DFT results

r2SCAN with semicore states run on low-density amorphous structure of InGaZnO4 at 5.24 grams per cubic centimetre, O atom (bonded to 2 In and 1 Zn at 1.90 to 2.09 Å), sample 3, generated by quenching, no defect introduced (remark: such values missed their lab check; a learned potential made the glass) finished: ¹⁷O NMR quadrupolar coupling parameter C_Q = 3.91 MHz